crystal	method	relative coherence contribution to the lattice thermal conductivity at 300 K (BTE, HSE06) [%]	κL anisotropy (max/min) at 300 K from the HSE06 phonon BTE	smallest principal value of the HSE06 BTE lattice thermal conductivity tensor at 300 K [W/mK]	mean fractional phonon linewidth ⟨Γ/ω⟩ at T = 300 K from HSE06 [%]	κl,avg (HSE06, T = 300 K) [W/mK]
ilmenite-type cadmium metastannate	Boltzmann equation in the hybrid HSE06	3.44	1.45	5.75	1.8	7.47